Simulation summary

We ran HSE06 on monoclinic Cu₃Ga₂LaO₆ (C2/m) (remark: doubtful: the cell and its end members may not have kept one structure) and found that its energy of mixing ΔE_mix (reference states: LaCuO₂ and GaCuO₂, both in space group R3̄m) is 98.82 meV atom⁻¹. We ran vdW-DF-cx on La2GaCu3O6 (C2/m) (remark: doubtful: the cell and its end members may not have kept one structure) and found that its energy of mixing ΔE_mix (reference states: LaCuO₂ and GaCuO₂, both in space group R3̄m) is 97.14 meV atom⁻¹.